{"formula": "amorphous SiO2 with 4.1 OH per nm²", "case": "reaction O-H* + Ta(NMe2)5 → O-Ta(NMe2)4* + HNMe2 (first ligand exchange), 1.45 nm² cell", "xc": "HSE06-D3(BJ)//r2SCAN+rVV10", "remark": "one patch of a glass that a learned potential made", "calculated gap of the thin slab with its surface states (before the step) [eV]": 7.32, "highest occupied level of the slab (before the step, relative to vacuum) [eV]": -9.10, "lowest unoccupied level of the slab (before the step, relative to vacuum) [eV]": -1.78, "calculated gap of the thin slab with its surface states (at the transition state) [eV]": 4.21, "calculated gap of the thin slab with its surface states (after the step, with any gaseous product gone) [eV]": 4.14, "highest occupied level of the slab (after the step, with any gaseous product gone, relative to vacuum) [eV]": -5.40}
{"formula": "(110)-oriented silicon in which every top surface atom carries one H atom", "case": "etch step (*Si)(*SiH)SiH2 + H(g) → (*Si)SiH3 + *SiH• (H• breaking the Si-Si chain bond; once the site has reacted with 1 H2), in-plane cell area of 1.25 nm²", "xc": "HSE06-D3(BJ)//r2SCAN+rVV10", "remark": "its k-points omit Γ, so the gap may be too wide", "calculated gap of the thin slab with its surface states (with the products adsorbed) [eV]": 1.58}
{"formula": "(111)-oriented germanium in which every top surface atom carries one H atom", "case": "etch step (*Ge)SiH2F + HCl(g) → *GeH + SiH2ClF(g) (HCl breaking the last Si-Ge back bond), in-plane cell area of 1.25 nm²", "xc": "HSE06-D3(BJ)//r2SCAN+rVV10", "remark": "its k-points omit Γ, so the gap may be too wide", "calculated gap of the thin slab with its surface states (before the step) [eV]": 1.82, "highest occupied level of the slab (before the step, relative to vacuum) [eV]": -4.96, "lowest unoccupied level of the slab (before the step, relative to vacuum) [eV]": -3.14, "calculated gap of the thin slab with its surface states (at the transition state) [eV]": 1.82, "calculated gap of the thin slab with its surface states (after the step, with any gaseous product gone) [eV]": 1.82, "highest occupied level of the slab (after the step, with any gaseous product gone, relative to vacuum) [eV]": -4.88}
{"formula": "Si3N4 (amorphous, surface NH2: 4.3 nm⁻², surface NH: 4.3 nm⁻²)", "case": "etch step (*N)2(*NH)SiF + H2O(g) → (*N)2SiF(OH)···*NH2 (H2O adding across the Si-N back bond (to *NH)), reacting Si with initial Si–F 1.61 Å and Si–N 1.70, 1.78 and 1.82 Å, 1.16 nm² supercell", "xc": "HSE06-D3(BJ)//r2SCAN+rVV10", "remark": "one patch of a glass that a learned potential made; one site of one small amorphous model; the surface is metastable, as it has a lower form", "calculated gap of the thin slab with its surface states (before the step) [eV]": 4.55, "highest occupied level of the slab (before the step, relative to vacuum) [eV]": -5.40, "lowest unoccupied level of the slab (before the step, relative to vacuum) [eV]": -0.85, "calculated gap of the thin slab with its surface states (at the transition state) [eV]": 4.49}
{"formula": "H-covered AlN(0001)-2×2 with N adatoms", "case": "reaction B(C2H5)3(g) + H* → B(C2H5)2* + C2H6(g) (exchange with a surface group; the molecule's C atom bonds to the surface group's H atom, and the rest of the molecule stays on the surface) at a surface N adatom, simulation cell of area 1.00 nm²", "xc": "HSE06-D3(BJ)//r2SCAN+rVV10", "remark": "its k-points omit Γ, so the gap may be too wide", "calculated gap of the thin slab with its surface states (before the step) [eV]": 5.10, "highest occupied level of the slab (before the step, relative to vacuum) [eV]": -6.87, "lowest unoccupied level of the slab (before the step, relative to vacuum) [eV]": -1.77, "calculated gap of the thin slab with its surface states (after the step, with any gaseous product gone) [eV]": 4.54, "highest occupied level of the slab (after the step, with any gaseous product gone, relative to vacuum) [eV]": -6.37, "lowest unoccupied level of the slab (after the step, with any gaseous product gone, relative to vacuum) [eV]": -1.82}